{"compound": "amorphous InGaZnO4 (cooled at 270 K/ps)", "system": "Zn atom (bonded to 5 O; to 4 O without the defect; 3.46 Å from the defect) at an O vacancy holding two H (charge +2; as one H on metal and a hydroxyl; the missing O was bonded to 1 In, 1 Ga and 2 Zn; nearest metals Ga at 1.8 Å, Zn at 2.1 Å, In at 2.3 Å, Zn at 2.5 Å and Zn at 3.3 Å)", "method": "LAK on r²SCAN geometries", "remark": "such values missed their lab check; a learned potential made the glass", "C_Q (e²qQ/h) of ⁶⁷Zn [MHz]": -28.0}
{"compound": "methylated a-SiO2 (SiOCH model) with 2.8 Si-CH3 and 1.4 OH per nm²", "system": "reaction O-H* + SiH3(NiPr2) → O-SiH3* + HNiPr2 (SiH3(NiPr2) = (diisopropylamino)silane), 1.45 nm² cell, gas at 10 Pa", "method": "transition-state theory on rev-vdW-DF2//r²SCAN+rVV10", "remark": "this method missed its lab check on sticking probabilities; one patch of a glass that a learned potential made; the slab may have a lower form", "Arrhenius activation energy of the surface reaction starting from the adsorbed state at 250 °C [eV]": 0.31, "log10[k(250 °C)/s⁻¹] for the adsorbed precursor state reacting": 8.8, "log10 k_r (reverse reaction, k_r in s⁻¹) at 250 °C": 4.5, "log10 of the reactive sticking probability at 250 °C": -4.3}
{"compound": "HfO2(-111) (monoclinic, clean surface)", "system": "ordered monolayer of the thiol C2H6S (R-SH → RS* + H*, R = ethyl, H* on a surface anion), 4.58 molecules per nm², 2 per cell", "method": "BEEF-vdW on rev-vdW-DF2 geometries", "remark": "not checked against measurements; protons moved, so the layer isn't quite the equation's product", "average reaction energy per adsorbate (uncoated surface and gas as reference, negative = favourable) [eV]": -0.88}
{"compound": "diamond cubic elemental silicon", "space_group": "Fd-3m, #227", "system": "substitutional B atom neighboring an interstitial F atom, charge 0, C1 but nearly Cs symmetry", "method": "PBEsol at r²SCAN's lattice", "average distance between the defect F and its 2 neighbouring Si atoms in a supercell of 64 lattice sites sampled at a single k-point [Å]": 1.776, "average distance between the defect B and its 2 neighbouring Si atoms in a supercell of 64 lattice sites sampled at a single k-point [Å]": 2.039}
{"compound": "clean Ru(0001)", "system": "reaction MoCl5 → MoCl4* + Cl* at a full inhibitor layer of butylphosphonic acid (bound by BuPO3H2 → PC4H10O3* + ½ H2; 5.7 per nm²), 1.57 nm² cell, gas at 10 Pa", "method": "transition-state theory on r²SCAN+rVV10", "remark": "not checked against measurements; each molecule is taken to wait as the bound ion; from a constrained structure, not a true saddle; the adsorbed precursor is ionized, so this holds only at about one per cell; the inhibitors move aside, over an unknown barrier; the reference layer relaxed to a lower form; with estimated vibrations", "log10 of the prefactor of the reaction from the adsorbed state in s⁻¹ at 400 °C": 11.4, "log10[k(400 °C)/s⁻¹] for the adsorbed precursor state reacting": -30.3}
{"compound": "reaction Mo(CH2CHCHCH2)3(g) + 16/3 O3(g) → Mo(s) + CH2CHCHCH2(g) + 8 CO2(g) + 6 H2(g)", "method": "ωB97M-V with measured sublimation enthalpies", "remark": "this method missed its lab check", "ΔH_rxn(298 K) [eV]": -44.87}